Calculated properties

Crystal  Symmetry  Case  Method  Remark  Energy of substitution [eV]
rhombohedral Nb₂LiNaO₆  R3, #146  Zn(Na) center, 1 in 4  DFT (PBEsol)  doubtful: it includes the strain energy of another functional's geometry  2.23
InTe  P63/mmc  Cd substituting for In, under -1.2% of biaxial strain in the (0001) plane, 1 in 16  PBE+D3(BJ)  -  0.43
trigonal SnTiS₂Te₂  P3m1, #156  Bi(Sn) center, 1 in 4  PBE+D3(BJ)  -  0.42
orthorhombic SiGeO₄  Cmmm, #65  Ga(Ge) center, 1 in 4  DFT (PBE)  -  1.04
monoclinic MnCuO₂  C2/m, #12  Cd(Mn) center, 1 in 9  DFT (PBEsol)  not the ground state  1.24
InGa3S4  P3m1  As substituting for S (site 2 of 4), 1 in 16  PET-OMat-S+D3(BJ) (machine-learned potential)  -  1.80
orthorhombic InAgS₂  Fdd2, #43  Pb(Ag) center, under -1% of biaxial strain in the (110) plane, 1 in 8  DFT (LDA)  doubtful: it includes the strain energy of another functional's geometry  0.95
Hf₂CSn MAX phase  P6₃/mmc, #194  O(C) center, 1 in 8  r2SCAN+rVV10  doubtful: it includes the strain energy of another functional's geometry  -2.33
tetragonal BeTeO₄  I4̄, #82  Au(Be) center, 1 in 5  MACE-MPA-0 (machine-learned potential)  -  6.13
orthorhombic Al₈CuPt₃  Cmmm, #65  Sn(Al) center (next to 4 Pt), 1 in 16  DFT (PBE)  doubtful: it includes the strain energy of another functional's geometry  1.26
rhombohedral AlInN₂  R3m, #160  C(N) center (next to 1 Al and 3 In), 1 in 14  SevenNet-l3i5 (machine-learned potential)  -  3.13
CdHgS2  P-4m2  Zn substituting for Cd, 1 in 8  DFT (r2SCAN)  -  -0.29
tsumoite (BiTe)  -  Pb(Bi) center (site 1 of 3), 1 in 18  revPBE+D3(BJ)  doubtful: it includes the strain energy of another functional's geometry  -0.08
rhombohedral Pb₂STe  R3̄m, #166  P(S) center, 1 in 7  PET-OMat-S (machine-learned potential)  -  1.50
trigonal In₃AsSb₂  P3̄m1, #164  P(As) center, 1 in 4  revTPSS  doubtful: it includes the strain energy of another functional's geometry  0.15
monoclinic SnNbTe₄  P2/m, #10  Pt(Sn) center, 1 in 4  MACE-MPA-0 (machine-learned potential)  doubtful: it includes the strain energy of another functional's geometry  -0.58
monoclinic GeSi₇  Pm, #6  Ga(Si) center (site 7 of 7), 1 in 28  DFT (PBE)  -  0.45
rhombohedral GaIn₂LuO₆  R3, #146  N(O) center (site 1 of 2), 1 in 24  DFT (PBE)  -  4.79
trigonal Ga₂InP₃  P3m1, #156  Zn(Ga) center (site 1 of 2), 1 in 8  WC  doubtful: it includes the strain energy of another functional's geometry  0.79
hexagonal WMoS₄  P6̄m2, #187  Cl(S) center (next to 3 W), 1 in 16  PBE+D3(BJ)  -  1.59
tetragonal Ti₃SrBa₂O₉  P4mm, #99  Ga(Ti) center (site 2 of 3), 1 in 6  optB86b-vdW  doubtful: it includes the strain energy of another functional's geometry  5.78
hexagonal SnGe  P6₃mc, #186  Ga(Sn) center, 1 in 18  MACE-MPA-0 (machine-learned potential)  -  0.00
cubic AgKGeF₆  F4̄3m, #216  Al(Ge) center, 1 in 4  DFT (PBE)  doubtful  -2.26
trigonal SnSi₂C₃  P3m1, #156  Al(Sn) center, 1 in 4  DFT (PBE)  -  -1.87
3C-SiC  F4̄3m, #216  B(Si) center, 1 in 16  PBE+D3(BJ)  doubtful: it includes the strain energy of another functional's geometry  2.41
rhombohedral Al₃GaSb₄  R3m, #160  In(Ga) center, 1 in 4  DFT (LDA)  doubtful: it includes the strain energy of another functional's geometry  0.15
RbKH2  R-3m  Na substituting for K, 1 in 7  DFT (PBE)  -  0.33
InGaAl2P4  P-42m  Pb substituting for In, 1 in 4  PET-OMat-S (machine-learned potential)  -  1.35
tetragonal WO₃  P4̄2₁m, #113  F(O) center (next to 1 W), 1 in 24  DFT (PBEsol)  -  -0.87
SnSiGe2  P3m1  Al substituting for Sn (next to 4 Ge), 1 in 8  DFT (PBE)  -  -0.09
hexagonal NbTaN₂  P6̄m2, #187  C(N) center, 1 in 24  DFT (PBEsol)  -  1.17
rhombohedral NbTaLi₂O₆  R3, #146  Re(Ta) center, 1 in 4  WC  doubtful: it includes the strain energy of another functional's geometry  5.63